{"compound": "a single Cr adatom at an A step (with a square microfacet) of Ir(111)", "method": "RPBE", "remark": "the same calculation in r2SCAN+rVV10 missed its lab check on barriers", "energy barrier for adatom hops across the upper terrace [eV]": 0.165, "E_a for hopping along the step foot [eV]": 0.628, "step-down diffusion barrier via the hopping mechanism, relative to the upper-edge site [eV]": 0.336, "ΔE_ES for the hopping mechanism, E_TS(descent) − E_TS(terrace) [eV]": 0.166, "activation energy for step descent via the exchange mechanism, starting at the upper edge [eV]": 0.732, "Ehrlich–Schwöbel barrier via atomic exchange (saddle-point energy at the step minus that on the terrace) [eV]": 0.562}
{"compound": "isolated In atom adsorbed at the B-type ledge of Au(111) (triangular microfacet geometry)", "method": "PBEsol", "remark": "the same calculation in r2SCAN+rVV10 missed its lab check on barriers", "energy barrier for adatom hops across the upper terrace [eV]": 0.083, "E_a for hopping along the step foot [eV]": 0.228, "step-down diffusion barrier via the hopping mechanism, relative to the upper-edge site [eV]": 0.193, "ΔE_ES for the hopping mechanism, E_TS(descent) − E_TS(terrace) [eV]": 0.103, "activation energy for step descent via the exchange mechanism, starting at the upper edge [eV]": 0.213, "Ehrlich–Schwöbel barrier via atomic exchange (saddle-point energy at the step minus that on the terrace) [eV]": 0.123}
{"compound": "isolated Hf atom adsorbed at the B-type ledge of Ru(0001) (triangular microfacet geometry)", "method": "r2SCAN+rVV10", "remark": "this method missed its lab check on barriers; the program warned about an electronic state; the slab's magnetism may be an artefact", "energy barrier for adatom hops across the upper terrace [eV]": 0.389, "step-down diffusion barrier via the hopping mechanism, relative to the upper-edge site [eV]": 1.087, "activation energy for step descent via the exchange mechanism, starting at the upper edge [eV]": 0.623, "Ehrlich–Schwöbel barrier via atomic exchange (saddle-point energy at the step minus that on the terrace) [eV]": 0.514}
{"compound": "Nb monomer at an A step (square microfacet) on Ni(111)", "method": "r2SCAN+rVV10", "remark": "this method missed its lab check on barriers; the adatom is metastable, as it's lower once it enters or rearranges the surface", "energy barrier for adatom hops across the upper terrace [eV]": 0.050, "E_a for hopping along the step foot [eV]": 0.322, "step-down diffusion barrier via the hopping mechanism, relative to the upper-edge site [eV]": 0.888, "ΔE_ES for the hopping mechanism, E_TS(descent) − E_TS(terrace) [eV]": 1.046, "activation energy for step descent via the exchange mechanism, starting at the upper edge [eV]": 0.025, "Ehrlich–Schwöbel barrier via atomic exchange (saddle-point energy at the step minus that on the terrace) [eV]": 0.183}